{"compound": "thermal-mode ALD Mo on Mo(110) (precursor: MoO2Cl2, co-reactant: CH3CH(CH3)OH)", "system": "doses: 10 Pa for 2 s then 100 Pa for 10 s, with 5 s purges", "method": "a mean-field microkinetic model on optB88-vdW//rev-vdW-DF2 (worse than guessing on published processes)", "remark": "this model missed its lab check; saturation is unsure, as dense layers rebuild the surface; no growth of Mo; that may be false, as this functional puts deposition too far uphill; not yet steady", "net GPC (Mo, 100 °C) [atoms/nm²]": 0.00}